DFT results

With r²SCAN+rVV10, we obtain for a top Zn atom (originally bonded to 4 F and 1 O) carrying 1 HCOO (the surface has 1 F fewer) on fluorinated wurtzite ZnO(10-10), with 11.9 F per nm² (1.34 nm² cell) (remark: the surface is metastable, as it has a lower form) a QTAIM charge of the Zn atom of 1.43 e, a sum of the Bader charges of the ligands of -0.67 e, an outward displacement of the Zn atom of 0.07 Å, a minimum bond length of the Zn atom to the surface of 1.94 Å and a CN of Zn to the surface (remaining bonds, excluding ligands) of 4.